DFT results

At the r²SCAN+rVV10 level, Ca6Ge2NS (P21/c) shows a shortest Ca–N distance of 2.40 Å, a shortest Ca–S distance of 2.72 Å and a shortest Ca–Ge distance of 3.03 Å. According to DFT (r2SCAN), Ni9CoCr2 (P4/mmm) has a shortest Co–Ni distance of 2.46 Å, a NN Ni–Ni separation of 2.46 Å and a shortest Cr–Ni distance of 2.49 Å. At the r²SCAN+rVV10 level, NbRb2Br6 (I4/mmm) shows a shortest Nb–Br distance of 2.53 Å and a shortest Rb–Br distance of 3.67 Å. At the DFT (r2SCAN) level, DyPS4 (I41/acd) shows a shortest P–S distance of 2.03 Å and a shortest Dy–S distance of 2.81 Å. According to DFT (r2SCAN), RhLaCN (P4/nmm) has a shortest C–N distance of 1.37 Å, a shortest Rh–C distance of 2.24 Å and a shortest La–N distance of 2.56 Å. According to r²SCAN+U+rVV10, CoTl2Br4 (P21/m) has a shortest Co–Br distance of 2.40 Å and a shortest Tl–Br distance of 3.24 Å. At the DFT (r2SCAN) level, TiInAgS3 (Cmcm) shows a shortest Ti–S distance of 2.43 Å, a shortest Ag–S distance of 2.48 Å and a shortest In–S distance of 2.61 Å. At the r²SCAN+U level, Ti2Ni2SrO7 (Fmm2) shows a shortest Ti–O distance of 1.86 Å, a shortest Ni–O distance of 2.02 Å and a shortest Sr–O distance of 2.64 Å.